Simulation summary

Within DFT (PBEsol), Al diffusion along the Σ11 (113)[1-10] symmetric tilt grain boundary in fcc Cu (remark: the same calculation in r2SCAN missed its lab check) is found to have a diffusion activation energy along [1-10], including any defect formation of 1.41 eV, a diffusion activation energy along [33-2], including any defect formation of 1.90 eV, a minimum activation energy over directions, referenced to bulk diffusion of -0.57 eV and an activation energy in the easiest direction minus the bulk value, plus the segregation energy of -0.69 eV. diffusion of N through the fcc Rh lattice was studied in RPBE (remark: the same calculation in r2SCAN missed its lab check), where its sum of migration energy and any defect formation energy equals 1.13 eV.